{"compound": "reaction Mo(PhMe)2(g) + 14 H2O(g) → Mo(s) + 14 CO(g) + 22 H2(g)", "method": "ωB97M(2) with measured sublimation enthalpies", "remark": "the same calculation in ωB97M-V missed its lab check", "enthalpy of reaction at 298 K [eV]": 16.93}
{"compound": "reaction Ru(EtCp)(dmpd)(g) + 19 O2(g) → Ru(s) + 14 CO2(g) + 10 H2O(g)", "system": "dmpd: 2,4-dimethylpentadienyl", "method": "ωB97M-V with measured sublimation enthalpies", "remark": "this method missed its lab check", "enthalpy of reaction at 298 K [eV]": -81.91}